Calculated properties

Compound  Space group  Method  Remark  Result
cubic AgPd$_{5}$Se$_{8}$  F$\bar{4}$3m  r2SCAN  metallic, and in good metals electrons carry most of the heat  Pugh's ratio B/G 5.30; speed of sound (longitudinal) 3.93 km/s; shear-wave speed c$_{s}$ 1.53 km/s; average sound velocity 1.73 km/s; Debye temperature 185 K; minimum lattice thermal conductivity 0.50 W m⁻¹ K⁻¹
orthorhombic RbHg$_{2}$  Imma  r2SCAN  -  n(Rb 4p) per atom summed over filled states 6.0; occupied Rb 4p band center relative to the Fermi level -12.79 eV; n(Hg 5d) per atom summed over filled states 10; occupied Hg 5d band center relative to the Fermi level -7.52 eV
tetragonal BaPd$_{2}$InSi  P4/nmm  r2SCAN  -  Ba-5d N(E$_{F}$) per eV per Ba atom 0.67; Pd-4d N(E$_{F}$) per eV per Pd atom 0.28; In-5s N(E$_{F}$) per eV per In atom 0.047; In-5p N(E$_{F}$) per eV per In atom 0.95; Si-3p N(E$_{F}$) per eV per Si atom 0.75
rhombohedral ordered Cd$_{0.8}$Zn$_{0.2}$Te  R3m  r2SCAN+rVV10  -  stiffness coefficient c$_{11}$ 66.2 GPa; stiffness coefficient c$_{12}$ 32.7 GPa; stiffness coefficient c$_{13}$ 30.0 GPa; stiffness coefficient c$_{33}$ 74.7 GPa; stiffness coefficient c$_{44}$ 12.8 GPa; stiffness coefficient c$_{14}$ -5.5 GPa
trigonal Eu$_{2}$MgH$_{6}$  P$\bar{3}$m1  r2SCAN  -  Eu local moment 6.70 μB
monoclinic BaGa$_{2}$TeO$_{6}$  C2/c  r2SCAN  -  shear elastic modulus 33.1 GPa; E-modulus 83.8 GPa; Poisson's ratio 0.26; volumetric mass density 5.32 g/cm³; incompressibility K 53.8 GPa; universal anisotropy 1.9
monoclinic HfTi$_{5}$N$_{6}$  C2/m  HSE06  -  calculated band-gap energy 0.00 eV
Y4O4Se3  Amm2  r2SCAN shifted to the HSE06 gap  -  index of refraction along a at a wavelength of 589 nm 4.92; refractive index for 589 nm light polarised parallel to the b-axis 2.39; c-axis refractive index at 589 nm 2.27